First-principles data

* GaIr2LaP [P4/nmm]: r²SCAN C_abs/V of a small sphere in water (400–700 nm) 14 μm²/μm³, C_abs/V of a small sphere in water (700–1350 nm) 7.8 μm²/μm³
* Sn2Ru2LaCa [P4mm]: r²SCAN Im ε_inter at ħω = 0.5 eV 14, Im ε_inter at ħω = 0.75 eV 9.1, Im ε_inter at ħω = 1 eV 19, Im ε_inter at ħω = 1.25 eV 30, Im ε_inter at ħω = 1.5 eV 25, Im ε_inter at ħω = 2 eV 17